Simulation summary

Compound	Symmetry	Case	Theory	Remark	Cleavage energy Ecl [J/m²]
trigonal Ta2NiS4 (tantalum nickel sulfide)	#164	freestanding sheet, 1 layer	r2SCAN+rVV10	doubtful	0.41